{"formula": "Cr2TaNbO8", "sg": "Imm2", "xc": "PBE+rVV10L+U", "hole eff. mass (directional harmonic avg.) [m₀]": 1.891, "maximum local spin moment [μB]": 2.868}
{"formula": "CsCl", "sg": "Cmmm", "case": "neutral Cl vacancy, under -3% of biaxial strain in the (110) plane, 32-atom cell", "xc": "DFT-LDA", "total spin moment m_s of the cell [μB]": 1, "maximum local spin moment [μB]": 0.008}
{"formula": "HPbOBr", "sg": "Pnma", "case": "neutral Pb vacancy, 32-atom cell", "xc": "r²SCAN", "average nearest-neighbor outward relaxation at the defect site [Å]": 0.247, "largest host-atom relaxation distance [Å]": 0.981}
{"formula": "B2 PtAl", "xc": "GGA-PBE", "unit cell dimension a [Å]": 3.088, "D_calc [g/cm³]": 12.52, "mean nearest-neighbour (NN) spacing [Å]": 2.674, "minimum nearest-neighbour distance [Å]": 2.674, "lab value": "PtAl (P213): density = 12.8 g/cm³ (X-ray)"}
{"formula": "Ge3Si5", "sg": "Pm", "case": "neutral Si vacancy (site 4 of 5), 32-atom cell, Ge-rich", "xc": "GGA-PBE", "remark": "doubtful", "formation energy E_f [eV]": 3.2}
{"formula": "Na2Ag3Cl5 (010) surface", "sg": "C2/m", "case": "d_slab = 5.9 Å", "xc": "HSEsol", "calculated band-gap energy [eV]": 3.4}
{"formula": "Ni2CuZn3 (110) surface", "sg": "P4/mmm", "case": "d_slab = 5.7 Å", "xc": "GGA-PBEsol", "remark": "doubtful", "average DOS within approximately ±0.2 eV of the Fermi level [states/eV per atom]": 0.434}
{"formula": "Mg2CdHg2S5", "sg": "I-4m2", "xc": "DFT-LDA", "unit cell dimension a [Å]": 4.076, "unit-cell edge length c [Å]": 28.24, "D_calc [g/cm³]": 5.113, "mean nearest-neighbour (NN) spacing [Å]": 2.467, "minimum nearest-neighbour distance [Å]": 2.424}